Computed values

At the DFT (PBEsol) level, Ta substituting for Nb in wolframite-type ScNbO4 (space group P2/c) (1 in 4) shows a substitution energy of -0.65 eV. At the DFT (PBEsol) level, substitutional selenium on the copper site (SeCu) in CuAl2O4 (space group I4_1/amd, #141) (1 of 4 replaced) shows a substitution energy of 1.80 eV. At the r2SCAN meta-GGA level, Ni substituting for Pd in HfPdCu (space group P4/nmm) (1 in 8) shows a substitution energy of 0.70 eV. According to r²SCAN+SOC, Ca substituting for Mg in MgHf2Zr (space group P4mm) (1 in 9) (remark: doubtful: it includes the strain energy of another functional's geometry) has a substitution energy of 0.95 eV. According to DFT (PBEsol), substitutional titanium on the tin site (TiSn) in RuSn2 (space group I4/mcm, #140) (1 of 16 replaced) has a substitution energy of -0.31 eV. At the SevenNet-l3i5 (machine-learned potential) level, substitutional zirconium on the hafnium site (ZrHf) in Al4Hf2NbC6 (space group R-3m, #166) (1 of 8 replaced) shows a substitution energy of 0.29 eV. According to r2SCAN meta-GGA, substitutional gallium on the mercury site (GaHg) in In4HgSeTe2 (space group P2/m, #10) (1 of 4 replaced) has a substitution energy of 0.16 eV. At the mBEEF level, substitutional nitrogen on the oxygen site (NO) in RaPdO2 (space group Cmcm, #63) (1 of 16 replaced) (remark: doubtful: it includes the strain energy of another functional's geometry) shows a substitution energy of 3.61 eV.